Compound, Space group, Case, Theory, Remark, Result
Pca2₁ HfO₂ with 12.5% Ti on the cation sites, -, "uniform switching with polar-spacer interchange, (111) film, ε_biax = 0%, one quasirandom Hf₂₈Ti₄O₆₄ cell", r2SCAN+rVV10, -, volume per cation site (at the transition state) 33.99 Å³; calculated band gap (at the transition state) 3.7 eV
six-coordinate site of α-AlF₃(01-12), -, "ligand transfer F* + AlCl(CH3)2 → Cl* + AlF(CH3)2, which hands Cl to a top Al atom (originally bonded to 6 F; already with 2 Cl in place of as many F), A = 1.92 nm² per surface cell", RPBE//r2SCAN+rVV10, not checked against measurements, adsorption energy before reaction (negative if bound) -0.98 eV
α-quartz germanium dioxide, -, substitutional Au on the Ge site, DD-RSH-CAM, "not converged with the cell's size; spin-orbit coupling matters here, and is left out; less sure for a partly filled d or f shell; the carriers may be the host's own; a charge may not be stable; the host's gap may be too wide", transition level above valence band (+4/+3) 1.60 eV; transition level below conduction band (+4/+3) 6.78 eV
Mo(110)/double-layer graphene coincidence interface containing F, -, "one solute per 1.12 nm² of interface, 16:22 surface-cell match, rotation angle 6.2°, graphene under -0.1% and -2.6% in-plane strain", rev-vdW-DF2, "the same calculation in r2SCAN missed its lab check; an idealized interface, with no sites tried inside the graphene", Rice-Wang change in the work of separation per solute atom (negative if embrittling) (solute on the Mo fracture surface) -1.41 eV
gas-phase dissociative ionization e⁻ + Ge(NH2)(dmamp) → Ge(NH2)⁺ + dmamp + 2 e⁻, -, dmamp: 1-dimethylamino-2-methyl-2-propoxo, r2SCAN-D4//ωB97X-D3(BJ), not checked against measurements, thermochemical threshold energy at 0 K 10.76 eV
a-InGaZnO₄ (6.9 OH/nm²), -, "band of the bend of OH bonded to Ga (the lower in wavenumber of 2 such; one mode per cell) at the reacting site after the step O-ZrCl3* + H2O → O-ZrCl2(OH)* + HCl (earlier: ZrCl4 binds at O-H and loses Cl as HCl), A_cell = 1.2 nm²", rev-vdW-DF2, "such values missed their lab check in r2SCAN+rVV10; one small patch, and a learned potential made the glass; other bonds also changed, which the equation doesn't show; the product may have lower forms", harmonic wavenumber 817 cm-1
amorphous indium gallium zinc oxide with an atomic ratio of In:Ga:Zn = 10:1:1, -, "In atom (bonded to 5 O; to 6 O without the defect; 2.12 Å from the defect) at an O vacancy (charge 0; the missing O was bonded to 4 In; nearest metals In at 1.4 Å, In at 2.1 Å, In at 2.2 Å, In at 2.5 Å and In at 3.8 Å)", r2SCAN meta-GGA, "such values missed their lab check, which had only other elements; a learned potential made the glass; it may ionize in a larger cell; the sign means little, as η is near 1", quadrupole coupling C_Q of ¹¹⁵In -148 MHz; field-gradient asymmetry η 0.94
β-gallium oxide, C2/m, "Al–Li defect pair (Al_{Ga}–Li_{Ga}), charge -2, on the Ga site with 6 O at 1.94 to 2.07 Å, atom: Li with 6 O at 1.97 to 2.29 Å, part of the defect", r2SCAN meta-GGA, -, Bader charge of Li (ground state) 0.87 e